Simulation summary

Ca2Zn4Ga3Ge [P-4m2] by r2SCAN -> quadrupole coupling size (Ge) 36.6 MHz, highest NQR line (Ge) 6.10 MHz
C16H24CoKO10 [No. 146] by r2SCAN+rVV10 -> quadrupole coupling size (Co) 6.61 MHz, highest NQR line (Co) 1.42 MHz
KBa2NpS5 [No. 71] by r2SCAN+rVV10 -> quadrupole coupling size (Ba) 41.1 MHz, highest NQR line (Ba) 20.7 MHz
C10H8Cl2HgN2S2 [No. 15] by r2SCAN+rVV10 -> quadrupole coupling size (S) 41.6 MHz, highest NQR line (S) 22.9 MHz, field gradient Vzz (Cl) 18.7 ×10²¹ V/m², field gradient's asymmetry (Cl) 0.02, quadrupole coupling size (Cl) 37.0 MHz, highest NQR line (Cl) 18.5 MHz